Simulation summary

Compound	Symmetry	Theory	Result
Ti2Co3Al	#65	MACE-MPA-0 (machine-learned potential)	formation energy from the elements -0.50 eV per atom
RbAg2AuS2	C2/c	HSE06	energy measured from that of the C2/m ordering with an unlike-pair fraction of 67% 0.437 meV/atom